HSE06@PBE run on zinc-blende aluminum nitride(110) slab, 13.8 Å thin film finished: ionization energy = 6.53 eV; vs observed: AlN (P63mc): ionisation energy = 9.5 eV (air-exposed epitaxial film, unchanged after sputter and anneal, synchrotron ARUPS)
r2SCAN run on ordered PbSe₀.₇₅S₀.₂₅, 2D sheet finished: calculated band gap = 1.72 eV
r2SCAN run on ordered Al₀.₆₂₅In₀.₃₇₅P₀.₅As₀.₅ [No. 1] finished: hole mass (harmonic mean over directions) = 0.282 m_e, energy of mixing from In2PAs and Al2PAs in the Cm structure = 15.91 meV/atom
HSE06@PBE run on ordered W₀.₅Mo₀.₅O₃ [No. 6], 2D sheet, number of layers: 1 (remark: doubtful) finished: electron affinity = 6.47 eV
GLLB-SC run on ordered GaSe₀.₅S₀.₅ [No. 156], 2D sheet, number of layers: 3 finished: calculated band gap = 2.38 eV
PET-MAD-S 1.6 (machine-learned potential) run on Al₆Cu₂Ru [No. 164] finished: bulk modulus = 105 GPa
HSEsol run on INi₂Pr₂ [No. 194] finished: largest spin moment on one atom = 2.177 μB
PET-OMAD-S (machine-learned potential) run on AsIn₃P₂ [No. 119] finished: volume = 26.3 Å³ per atom
PBEsol run on ordered Ga₀.₅Al₀.₅As₀.₅Sb₀.₅ [No. 160], Ge substituting for As (Ge(As)), 1 in every 7, with +0.8% equibiaxial strain parallel to (0001) in the ordered crystal's frame (remark: doubtful: it includes the strain energy of another functional's geometry) finished: substitution energy = 1.03 eV
PBEsol run on xenotime yttrium orthophosphate [No. 141] finished: density = 4.292 g/cm³, mean distance to the nearest neighbour = 1.673 Å, lattice constant a = 6.883 Å, lattice constant c = 6.006 Å, mean distance from P to its 4 nearest neighbours = 1.549 Å; vs observed: density = 4.307 g/cm³ (xenotime (zircon type), 299 K, X-ray density, X-ray diffraction), a = 6.885, c = 5.982 Å
r2SCAN run on AlInO₃(11-20) slab [No. 160], 9.8 Å thin film (remark: doubtful: it includes the strain energy of another functional's geometry) finished: surface energy = 1.49 J/m²
PBE run on delafossite silver chromite [No. 166], Pb substituting for Ag (Pb(Ag)), 1 of 7 replaced (remark: not the ground state) finished: lattice constant a = 3.008 Å, lattice constant c = 19.24 Å, mean distance from the doped site to its 2 nearest neighbours = 2.335 Å, change in volume per atom = 2.080 %